Task: estimate the r²SCAN result for Cr<sub>3</sub>Al (Pm-3n).
Answer: atomic volume 15 Å3/atom

Task: estimate the r²SCAN result for LiTi<sub>3</sub>O<sub>6</sub> (Cm).
Answer: atomic volume 10 Å3/atom

Task: estimate the r²SCAN result for Ti<sub>3</sub>Al<sub>2</sub>O (P4<sub>1</sub>32).
Answer: atomic volume 14 Å3/atom

Task: estimate the vdW-DF-cx result for Ta2CTe2 (P-3m1).
Answer: atomic volume 19 Å3/atom